DFT results

DFT (LDA) predicts that Sb substituting for Se (site 2 of 2) in SnPt3S6Se2 in P3m1 (1 in 6) (remark: doubtful: it includes the strain energy of another functional's geometry) has a substitution energy of 0.56 eV. DFT-r2SCAN gives Pb substituting for Cu in CuAl in P-6m2 (1 in 18) (remark: doubtful) a substitution energy of 3.29 eV. DFT-PBE gives titanium at the hafnium position (TiHf) in cubic BaHfAl4 intermetallic in No. 216 (on 1 of 4 sublattice sites) (remark: doubtful) a substitution energy of 0.21 eV. MACE-MPA-0 (machine-learned potential) predicts that Mg substituting for Sb in pyrargyrite (Ag3SbS3) in R3c (1 in 4) has a substitution energy of -1.31 eV. DFT-PBEsol predicts that titanium at the scandium position (TiSc) in tetragonal yttrium scandium indium nitride (YScInN3) in No. 107 (on 1 of 5 sublattice sites) (remark: doubtful: it includes the strain energy of another functional's geometry) has a substitution energy of 1.05 eV. MACE-MPA-0 (machine-learned potential) predicts that aluminum at the silicon position (AlSi) in monoclinic ordered PdNiSi0.5Ge1.5 in No. 6 (on 1 of 4 sublattice sites) has a substitution energy of -0.37 eV. DFT-PBEsol gives chlorine at the selenium position (ClSe) in cubic ordered CaTe0.75Se0.25 in No. 221 (on 1 of 4 sublattice sites) a substitution energy of 0.19 eV. vdW-DF-cx predicts that bromine at the tellurium position (BrTe) (3-fold site) in monoclinic PdPtTe2S2 in No. 6 (on 1 of 8 sublattice sites) (remark: doubtful: it includes the strain energy of another functional's geometry) has a substitution energy of -0.36 eV. DFT-PBEsol gives yttrium at the zirconium position (YZr) in A15 SnZr3 (on 1 of 24 sublattice sites) a substitution energy of 0.27 eV. PET-OMat-S (machine-learned potential) gives selenium at the phosphorus position (SeP) in trigonal Al2Ga2N3P in No. 156 (on 1 of 4 sublattice sites) a substitution energy of 0.07 eV. DFT-PBE predicts that antimony at the silicon position (SbSi) (site 2 of 2) in 4H-silicon carbide ((0001)-oriented, in-plane biaxial strain of +1.2%, 1 of 16 sites doped) (remark: doubtful) has a substitution energy of 4.53 eV. rSCAN predicts that silver at the silicon position (AgSi) (site 1 of 2) in coesite (silica) (on 1 of 8 sublattice sites) (remark: doubtful: it includes the strain energy of another functional's geometry) has a substitution energy of 12.71 eV.